Simulation summary

Task: estimate the r²SCAN result for Ce3Al (Pm-3m).
Answer: 400–700 nm absorption cross section per volume of a sphere in water in the small-particle limit 14 μm²/μm³ and 700–1350 nm absorption cross section per volume of a sphere in water in the small-particle limit 3.1 μm²/μm³

Task: estimate the r²SCAN result for Au3La3Si2 (Cmcm).
Answer: 400–700 nm absorption cross section per volume of a sphere in water in the small-particle limit 20 μm²/μm³ and 700–1350 nm absorption cross section per volume of a sphere in water in the small-particle limit 5.3 μm²/μm³

Q: What does r²SCAN give for Ir5Ti4W (P4/mmm)?
A: The 400–700 nm absorption cross section per volume of a sphere in water in the small-particle limit is 7.4 μm²/μm³ and the 700–1350 nm absorption cross section per volume of a sphere in water in the small-particle limit is 5.9 μm²/μm³.

Q: What does r²SCAN give for BaCa2Al (P4/mmm)?
A: The 400–700 nm absorption cross section per volume of a sphere in water in the small-particle limit is 36 μm²/μm³ and the 700–1350 nm absorption cross section per volume of a sphere in water in the small-particle limit is 7.9 μm²/μm³.

Task: estimate the r2SCAN+rVV10 result for La6P2SeTe3 (C2/m).
Answer: 400–700 nm absorption cross section per volume of a sphere in water in the small-particle limit 8.9 μm²/μm³ and 700–1350 nm absorption cross section per volume of a sphere in water in the small-particle limit 22 μm²/μm³

Q: What does r²SCAN give for Al3PdTa2 (P6_3/mmc)?
A: The 400–700 nm absorption cross section per volume of a sphere in water in the small-particle limit is 14 μm²/μm³ and the 700–1350 nm absorption cross section per volume of a sphere in water in the small-particle limit is 4.6 μm²/μm³.

Q: What does r²SCAN give for C4NbSc2Ta (P2/m)?
A: The 400–700 nm absorption cross section per volume of a sphere in water in the small-particle limit is 17 μm²/μm³ and the 700–1350 nm absorption cross section per volume of a sphere in water in the small-particle limit is 6.3 μm²/μm³.

Task: estimate the r²SCAN result for GeMg2Rh3 (Cmmm).
Answer: 400–700 nm absorption cross section per volume of a sphere in water in the small-particle limit 18 μm²/μm³ and 700–1350 nm absorption cross section per volume of a sphere in water in the small-particle limit 5.8 μm²/μm³

Task: estimate the r²SCAN result for AgCu6 (I4/mmm).
Answer: 400–700 nm absorption cross section per volume of a sphere in water in the small-particle limit 28 μm²/μm³ and 700–1350 nm absorption cross section per volume of a sphere in water in the small-particle limit 1.1 μm²/μm³

Task: estimate the r²SCAN result for Ni2AuGa2 (P4/mbm).
Answer: 400–700 nm absorption cross section per volume of a sphere in water in the small-particle limit 15 μm²/μm³ and 700–1350 nm absorption cross section per volume of a sphere in water in the small-particle limit 6.5 μm²/μm³

Task: estimate the r²SCAN result for Y2Mg17 (R-3m).
Answer: 400–700 nm absorption cross section per volume of a sphere in water in the small-particle limit 9.7 μm²/μm³ and 700–1350 nm absorption cross section per volume of a sphere in water in the small-particle limit 3.0 μm²/μm³

Task: estimate the r²SCAN result for As3MgRh6Si (P-6m2).
Answer: 400–700 nm absorption cross section per volume of a sphere in water in the small-particle limit 13 μm²/μm³ and 700–1350 nm absorption cross section per volume of a sphere in water in the small-particle limit 4.9 μm²/μm³